Q: What does r²SCAN+rVV10 give for the reaction MoOF4 → MoOF3* + F* at a full inhibitor layer of acetylacetone (enol) (bound by Hacac → C5H7O2* + ½ H2; 2.7 per nm²) on clean W(110) surface (1.48 nm² cell) (remark: not checked against measurements; other bonds change too)?
A: The transition-state energy (relative to the separated reactants) is -1.49 eV, the shift of the transition-state energy by the inhibitor (inhibited less uninhibited surface, each at its best site) is 2.58 eV and the reaction energy (from the separated reactants to the adsorbed products) is -2.54 eV.

Task: estimate the rev-vdW-DF2//r²SCAN+rVV10 result for the reaction O-H* + Ru(tmm)(CO)3 → O-Ru(CO)3(tmm·H)* (Ru(tmm)(CO)3 = tricarbonyl(trimethylenemethane)ruthenium) at a full inhibitor layer of 1,2,4-triazole (bound by triazole + OH* → C2H2N3* + H2O; 3.4 per nm²), less one molecule per cell, on amorphous SiO2 with 4.1 OH per 100 Å² of surface (1.45 nm² cell) (remark: not checked against measurements; one patch of a glass that a learned potential made; the slab has a lower form).
Answer: transition-state energy (relative to the separated reactants) 0.95 eV, activation barrier (from the adsorbed state) 1.56 eV, shift of the transition-state energy by the inhibitor (inhibited less uninhibited surface, each at its best site) 0.72 eV and reaction energy (from the separated reactants to the adsorbed products) -0.19 eV

Q: What does optB88-vdW//r²SCAN+rVV10 give for the reaction N-H* + RuCp2 → N-Ru(C5H5)* + CpH (RuCp2 = bis(cyclopentadienyl)ruthenium) at a full inhibitor layer of butanal (bound by butanal → C4H8O*; 0.9 per nm²) on amorphous Si3N4 with 4.3×10¹⁴ cm⁻² NH2 and 4.3×10¹⁴ cm⁻² NH (1.16 nm² cell) (remark: not checked against measurements; its edge-sharing tetrahedra may be unusually reactive; one patch of a glass that a learned potential made; the slab has a lower form)?
A: The transition-state energy (relative to the separated reactants) is 1.33 eV, the activation barrier (from the adsorbed state) is 2.40 eV, the shift of the transition-state energy by the inhibitor (inhibited less uninhibited surface, each at its best site) is -0.14 eV, the reaction energy (from the separated reactants to the adsorbed products) is 0.61 eV and the reaction energy (from the separated reactants to the separated products) is 1.87 eV.

Task: estimate the optB88-vdW//r²SCAN+rVV10 result for the reaction Ru(C6H6)(chd) → Ru(chd)* + C6H6* (Ru(C6H6)(chd) = (benzene)(1,3-cyclohexadiene)ruthenium) at a full inhibitor layer of acetylacetone (enol) (bound by Hacac → C5H7O2* + ½ H2; 2.5 per nm²) on clean Ru(0001) surface (1.57 nm² cell) (remark: not checked against measurements; from a constrained structure, not a true saddle; the inhibitors move aside, over an unknown barrier; the true top may be higher).
Answer: transition-state energy (relative to the separated reactants) 1.47 eV, activation barrier (from the adsorbed state) 2.49 eV and shift of the transition-state energy by the inhibitor (inhibited less uninhibited surface, each at its best site) 3.86 eV